First-principles data

S substituting for Si at the metastable form of the coincidence interface of Si-terminated NiSi2(111) with N-terminated TiN(111), most stable site, solute coverage 1 atom per 0.88 nm², 7:12 coincidence cell, 10.9° rotation, TiN strained -2.8% and -2.8% by DFT (r2SCAN) (remark: an idealized interface, with no sites tried inside the TiN; the clean interface may be only metastable) → d_min(S-Ni) at the S solute 2.20 Å, d_min(S-Si) at the S solute 2.39 Å, d_min(S-N) at the S solute 2.95 Å, Bader charge of the sulfur solute -0.85 e, Voronoi atomic volume of segregated S 13.8 Å³
bare a-InGaZnO4, O atom (bonded to C, and to Zn of the surface) of intact adsorbed CO2, θ = 0.86 nm⁻² by PBEsol ΔSCF on r2SCAN+rVV10 geometries (remark: its lab check passed, but had no case like this; one small patch, and a learned potential made the glass; a bond of the surface opens) → O 1s BE (vs. E_vac of the adsorbate-free surface, one-point calibration to experiment) 537.90 eV, XPS chemical shift of O 1s from the substrate component 1.81 eV